1. tetragonal NbRu3 (I4/mmm): r2SCAN+SOC DOS within ~0.2 eV of EF 1.001 states/eV per atom, average Fermi velocity 4.805 10⁵ m/s
2. tetragonal VPt7(100) slab (I4/mmm), film thickness 3.9 Å: HSE06 DOS within ~0.2 eV of EF 0.573 states/eV per atom, near-EF spin polarization -29.96 %, maximum site-projected spin moment 1.609 Bohr magnetons
3. tetragonal WTi3C4 (I4/mmm): r2SCAN+SOC DOS within ~0.2 eV of EF 0.278 states/eV per atom
4. tetragonal Ni2AuCu(110) slab (P4mm), film thickness 5.7 Å: PBEsol DOS within ~0.2 eV of EF 1.343 states/eV per atom, near-EF spin polarization -73.11 %, maximum site-projected spin moment 0.622 Bohr magnetons
5. cubic Li2PtAl(110) slab (F-43m), film thickness 12.7 Å: PBEsol DOS within ~0.2 eV of EF 0.380 states/eV per atom
6. hexagonal La3Pd2CuIn3(10-10) slab (P-62m), film thickness 19.7 Å: r2SCAN DOS within ~0.2 eV of EF 0.680 states/eV per atom
7. tetragonal YPdBi2 (P4/nmm): vdW-DF3-opt2 DOS within ~0.2 eV of EF 0.553 states/eV per atom
8. rhombohedral La6NbO12(11-20) slab (R-3), film thickness 10.2 Å: HSE06 DOS within ~0.2 eV of EF 0.587 states/eV per atom
9. Sc8Te (P-62m), (10-10) surface, 7.2 Å film: PBEsol DOS within ~0.2 eV of EF 1.673 states/eV per atom
10. hexagonal Ni2Sn(10-10) slab (P6_3/mmc), film thickness 11.0 Å: LDA DOS within ~0.2 eV of EF 0.731 states/eV per atom
11. rhombohedral Pd2Te3(11-20) slab (R-3), film thickness 10.6 Å: r2SCAN DOS within ~0.2 eV of EF 0.464 states/eV per atom
12. HfNbMnCo (F-43m), (110) surface, 8.7 Å film: optB88-vdW DOS within ~0.2 eV of EF 1.079 states/eV per atom, near-EF spin polarization -9.44 %, maximum site-projected spin moment 2.604 Bohr magnetons
13. trigonal Hf2VN3(10-10) slab (P-3m1), film thickness 5.4 Å: r2SCAN (remark: doubtful) DOS within ~0.2 eV of EF 0.289 states/eV per atom
14. tetragonal ScAuAg(110) slab (I4mm), film thickness 12.4 Å: HSE06 DOS within ~0.2 eV of EF 0.404 states/eV per atom
15. hexagonal BaCu2In(10-10) slab (P6_3/mmc), film thickness 11.7 Å: TASK (remark: doubtful) DOS within ~0.2 eV of EF 0.468 states/eV per atom
16. cubic rhenium ditelluride(001) slab (Pa-3), film thickness 13.1 Å: rVV10 DOS within ~0.2 eV of EF 0.599 states/eV per atom